Calculated properties

According to r²SCAN on HSE06 geometries, Rh in an interstitial position (Rhᵢ) in diamond cubic silicon (Fd-3m) (charge +1, spin 1, about Td symmetry, nucleus: Si with 4 Si at 2.35 Å, 5.93 Å from the atom with the most spin, mean of 12 alike) has a spin density integrated over the atom's Voronoi cell of 0.006 electrons.